First-principles data

Formula; Space group; Case; Functional; Remark; Result
BaPtSi3(100) surface; I4mm; 6.6 Å slab; PBEsol; doubtful; DOS within ~0.2 eV of EF 0.505 states/eV per atom
OsO2; P4_2/mnm; -; PW91; -; DOS within ~0.2 eV of EF 0.494 states/eV per atom
TaN; -; (11-20) film, approximately 7 Å thick, with Nb on the outermost Ta sites; PBEsol; -; DOS within ~0.2 eV of EF 0.538 states/eV per atom
umangite (Cu3Se2); -; -; PBE; -; DOS within ~0.2 eV of EF 0.817 states/eV per atom
CaSn; Cmcm; (010) surface, 16.9 Å film; PBEsol; -; DOS within ~0.2 eV of EF 0.483 states/eV per atom
Tl3Pb(0001) surface; P6_3/mmc; 11.2 Å slab; LDA; doubtful; DOS within ~0.2 eV of EF 0.489 states/eV per atom
Mo2AsP; Pmc2_1; -; PBE+rVV10L; -; DOS within ~0.2 eV of EF 0.589 states/eV per atom
Fe3Ni2; -; (001) film, film thickness ca. 13 Å, Miller indices {100} in the underlying tetragonal lattice, Pd substitution at the outermost Ni positions; r2SCAN+rVV10; -; "DOS within ~0.2 eV of EF 0.609 states/eV per atom; electron spin polarization in an energy window around EF -53.65 %; maximum local spin moment 3.050 μB"
InAlCO(11-20) surface; P3m1; 8.5 Å slab; PBE+D3(BJ); -; DOS within ~0.2 eV of EF 0.150 states/eV per atom
Ti; -; (0001) film, thickness: approx. 14 Å; PBEsol; -; DOS within ~0.2 eV of EF 1.513 states/eV per atom
AuCu3Sn4; P-3m1; (10-10) surface, 7.2 Å film; r²SCAN; -; DOS within ~0.2 eV of EF 0.496 states/eV per atom
MoC; -; (10-10) film, approximately 10 Å thick, with As on the outermost C sites; r²SCAN; -; DOS within ~0.2 eV of EF 0.562 states/eV per atom